DFT results

Calculations on the band of the Si-H stretch of SiH bonded to four Mo (one mode per cell) at the reacting site before the step SiH2* → SiH* + H* (earlier: SiH4 dissociates at its bond to H, then the fragment gives H to the face) on adsorbate-free Mo(110) (1.1 nm² cell) with rev-vdW-DF2 (remark: not checked against measurements) yield an infrared intensity I⊥ (per cell, field perpendicular to the surface plane) of 34 km/mol.
With r²SCAN+rVV10, we obtain for the band of the O-H stretch of weakly hydrogen-bonded OH bonded to B (one mode per cell) at the reacting site before the step B-O-H* + HfCl4 → B-O-HfCl3* + HCl (earlier: BCl3 binds at O-H and loses Cl as HCl, then H2O replaces the grafted group's Cl with OH, releasing HCl (twice)) on α-cristobalite SiO2(101) surface with 4.9 single silanol groups per nm² (1.6 nm² cell) (remark: not checked against measurements) an infrared intensity I⊥ (per cell, field perpendicular to the surface plane) of 35 km/mol.
Calculations on the band of the Si-Si stretch of SiH3 bonded to Si (mixed with the motion of the slab's own bonds; one mode per cell) at the reacting site after the step SiH4(g) → SiH3* + H* (at the two atoms of one dimer (bare Si and bare Si)) on clean 2×1-reconstructed Si(001) surface (2.4 nm² cell) with r²SCAN+rVV10 (remark: not checked against measurements; the product may have lower forms) yield an infrared intensity I⊥ (per cell, field perpendicular to the surface plane) of 0.2 km/mol.
Calculations on the band of the N-H stretch of NH bonded to two Si (one mode per cell) at the reacting site before the step N-HfCl(NH2)2* + NH3 → N-Hf(NH2)3* + HCl (earlier: HfCl4 binds at N-H and loses Cl as HCl, then NH3 replaces the grafted group's Cl with NH2, releasing HCl (twice)) on β-Si3N4(0001) with surface densities of 6.0 nm⁻² for NH2 and 6.0 nm⁻² for NH (1.5 nm² cell) with PBEsol (remark: not checked against measurements) yield an infrared intensity I⊥ (per cell, field perpendicular to the surface plane) of 22 km/mol.
With PBEsol, we obtain for the band of the O-H stretch of OH bonded to Al (one mode per cell) on AlN(0001), with OH on three in four of the top Al atoms and H2O on the rest (1.0 nm² cell) (remark: not checked against measurements; the slab has an unscreened polarization field) an infrared intensity I⊥ (per cell, field perpendicular to the surface plane) of 7.9 km/mol.
Calculations on the band of the torsion of OH bonded to Ga (one mode per cell) at the reacting site before the step O-HfCl3* + H2O → O-HfCl2(OH)* + HCl (earlier: HfCl4 binds at O-H and loses Cl as HCl) on amorphous InGaZnO4 surface carrying 6.9 × 10¹⁴ OH/cm² (1.2 nm² cell) with r²SCAN+rVV10 (remark: not checked against measurements; one small patch, and a learned potential made the glass; other bonds also changed, which the equation doesn't show) yield an infrared intensity I⊥ (per cell, field perpendicular to the surface plane) of 9.1 km/mol.
Calculations on the band of the Al-C stretch of CH3 bonded to Al (one mode per cell) at the reacting site after the step SiMe3* → SiMe2* + Me* (earlier: SiMe3(NMe2) dissociates at its bond to NMe2) on adsorbate-free Al(111) (1.1 nm² cell) with PBEsol (remark: not checked against measurements; the product may have lower forms) yield an infrared intensity I⊥ (per cell, field perpendicular to the surface plane) of 4.6 km/mol.
Calculations on the band of the C-H stretch of CH3 bonded to N (the 3rd highest in wavenumber of 5 such; one mode per cell) at the reacting site after the step Hf(NMe2)4 → Hf(NMe2)3* + NMe2* on adsorbate-free Ru(0001) (1.0 nm² cell) with rev-vdW-DF2 (remark: not checked against measurements; the product may have lower forms) yield an infrared intensity I⊥ (per cell, field perpendicular to the surface plane) of 1.6 km/mol.
Calculations on the band of the antisymmetric Hf-O stretch of O bonded to three Hf and Mo (one mode per cell) at the reacting site after the step O-MoO2Cl* + H2O → O-MoO2(OH)* + HCl (earlier: MoO2Cl2 binds at O-H and loses Cl as HCl) on hydroxylated monoclinic HfO2(-111), with 2.3 terminal OH and 2.3 bridging OH per nm² (1.3 nm² cell) with PBEsol (remark: not checked against measurements; the product may have lower forms; less sure, as it couples to atoms that were held) yield an infrared intensity I⊥ (per cell, field perpendicular to the surface plane) of 1.5 km/mol.
Calculations on the band of the skeletal bend at N bonded to two C and two Ga (mixed with the Ga-N stretch of N bonded to two C and two Ga; skeletal bend at Ga bonded to N and three O; one mode per cell) at the reacting site after the step SiMe3(NMe2) → SiMe3* + NMe2* on pristine (010) face of beta-Ga2O3 (1.4 nm² cell) with r²SCAN+rVV10 (remark: not checked against measurements; the product may have lower forms) yield an infrared intensity I⊥ (per cell, field perpendicular to the surface plane) of 15 km/mol.
Calculations on the band of the bend of IrH bonded to 9 Ir (2 modes per cell) at the reacting site after the step OH* → O* + H* (earlier: OH is adsorbed alone) on adsorbate-free Ir(111) (1.0 nm² cell) with PBEsol (remark: not checked against measurements; the product may have lower forms) yield an infrared intensity I⊥ (per cell, field perpendicular to the surface plane) of 0.0 km/mol.
Calculations on the band of the Co-C stretch of CH bonded to two C and Co (mixed with the motion of the slab's own bonds; one mode per cell) at the reacting site after the step aniline → NHPh* + H* (aniline dissociates at a bond to H) on adsorbate-free Co(0001) (0.8 nm² cell) with rev-vdW-DF2 (remark: not checked against measurements; the product may have lower forms) yield an infrared intensity I⊥ (per cell, field perpendicular to the surface plane) of 0.3 km/mol.